Calculated properties

Crystal & Symmetry & Case & Method & Remark & Result \\
\hline
amorphous In-Zn oxide (In:Zn = 1:1) & - & O atom (bonded to 2 In and 2 Zn; 2.84 Å from the defect) at an O vacancy (charge +2; the missing O was bonded to 3 In and 1 Zn; nearest metals Zn at 2.1 Å, In at 2.2 Å, In at 2.5 Å, In at 2.7 Å and Zn at 3.4 Å) & LAK on r2SCAN geometries & such values missed their lab check; a learned potential made the glass; the sign means little, as η is near 1 & quadrupole coupling C_Q of ¹⁷O -1.54 MHz \\
an O vacancy with added 2 F near the interface of amorphous SiO2 on amorphous InGaZnO4 & - & 0.8 Å into the amorphous InGaZnO4 from interface 1 & r2SCAN & one site in one model; not checked against measurements & binding energy (positive if bound) relative to 2 free F atoms (charge 0 before and after) 10.97 eV \\
KGa & Pnma & r2SCAN structure, axes b < c < a & r2SCAN + Boltzmann transport with a constant relaxation time & this method missed its lab check on Hall coefficients for a constant mean free path; the mean Hall coefficient's sign depends on the scattering that is assumed; may not be converged; so anisotropic that a polycrystal's value can lie far from the mean; numerically unsure, as it hardly conducts in one direction & ordinary weak-field Hall coefficient at 295 K (negative if electron-like) (field along a) 28.3 ×10⁻¹⁰ m³/C; ordinary weak-field Hall coefficient at 295 K (negative if electron-like) (field along b) -28.4 ×10⁻¹⁰ m³/C; ordinary weak-field Hall coefficient at 295 K (negative if electron-like) (field along c) 25.3 ×10⁻¹⁰ m³/C; ordinary weak-field Hall coefficient at 295 K (negative if electron-like) (averaged over directions) 8.39 ×10⁻¹⁰ m³/C \\
3-atom Ir cluster on TiN(111) capped by 1 ML NH occupying the N sites of the following layer & - & before reaction with the surface & r2SCAN+rVV10 & this method missed its lab check; rests on an intact structure that is metastable against reacting with the surface; an idealized termination; the flat form isn't level & energy of the heaped or upright form less the flat-lying form -1.33 eV \\
CuCl$_2$ surface with (001) orientation & - & reaction Cu(N2H4)2* + 2 Cl* → Cu vacancy + CuCl2(N2H4)2(g) at a top Cu atom (originally bonded to 4 Cl), simulation cell with a 1.67 nm² cross-section parallel to the surface & RPBE//r2SCAN+rVV10 & not checked against measurements; a lower magnetic state may exist; a state may be metastable; its electronic state is in doubt & desorption energy of the etch product 0.49 eV \\
clean GaAs(111)B(2×2) slab & - & neutral Si atom on Ga's site, cell cross-section 1.66 nm² parallel to the surface & RPBE//r2SCAN+rVV10 & r2SCAN+rVV10 missed its lab check; its electronic state is in doubt & segregation energy from the sixth atomic layer to the second atomic layer (negative if favourable) -0.24 eV \\
Si$_{28}$B$_{24}$N$_{54}$C$_8$H$_{10}$ model of amorphous SiBCN with 8 at.% hydrogen & - & reaction Si-C + NH3 → Si-NH2 + H-C of one molecule with one Si-C bond, at one 1.77 Å bond picked for a low transition state and for a low product, with the attacked Si bonded to 2 N and 1 C, and the leaving C to 1 B and 2 Si at angles of 110° and 117° to the bond & PBE0-D3(BJ) on r2SCAN+rVV10 geometries & not checked against measurements; the glass is a bond-switching model; this glass's gap and easiest reactions may be those of defects & energy of the molecule beside the bond before it reacts (relative to the free gas and the empty glass) -1.94 eV \\
the second transition state in the aqueous cleavage of the Si-N bond of Si(NHSiH3)(OH)2-NHSiH3 (a cluster model of silicon nitride) by water & - & 3 further explicit waters, in pure water, associative path; at this point: H transfer & ωB97M-V/SMD//B3LYP-D4 & - & Si-N Wiberg bond order (bond to the leaving group) 0.61; intrinsic atomic orbital charge on the central Si 1.78 e; intrinsic atomic orbital charge on the leaving N -1.11 e \\